Simulation summary

compound	symmetry	system	functional	result
RuIr₃O₈	R-3, no. 148	Va_Ir⁰, calculated in a cell of 24 atoms	r²SCAN+SOC	density of electronic states g(E) within roughly 0.4 eV on either side of the Fermi level 0.524 states/eV per atom
NbFeGe	Pnma, no. 62	(010) surface, slab thickness = 3.8 Å	PET-OMat-S (machine-learned potential)	E_surf 1.85 J/m2